Simulation summary

crystal, symmetry, method, formation energy [eV/atom], measured
CrMnCoO4, "C2/c, monoclinic", r²SCAN+U, -1.97, -
cubic potassium iodoplatinate, -, r²SCAN+rVV10, -0.86, -
sapphire (aluminium oxide), -, r²SCAN+rVV10, -3.37, "formation enthalpy = -1671 kJ/mol (α, 298 K)"
CoCsCl4, "P4/mmm, tetragonal", r²SCAN+U+rVV10, -1.19, -